- Ti2CoPt2CuZn2 (space group #115): DFT-r2SCAN occupation n_3d per Cu atom 9.7, centroid of the occupied Cu 3d PDOS (EF = 0) -3.30 eV, occupation n_3d per Zn atom 10, centroid of the occupied Zn 3d PDOS (EF = 0) -7.40 eV